formula, space group, method, Sc–neighbour distance averaged over the 12 closest atoms [Å], Mg–neighbour distance averaged over the 12 closest atoms [Å]
La2MgScNi4Ga4, #12, DFT-PBEsol, 2.771, 2.773